Calculated properties

We ran DD-r2SCANH on As substituting for Nb in InNbO4 in P2/c (1 in 4) and found that its calculated widest gap near the Fermi level is 5.207 eV and its calculated gap between filled and empty levels is 5.207 eV.

We ran M11 on a neutral missing Te atom (site 6 of 6) in BiInSb2Te6 in P1 (30 atoms per supercell) and found that its calculated widest gap near the Fermi level is 3.947 eV and its calculated gap between filled and empty levels is 3.947 eV.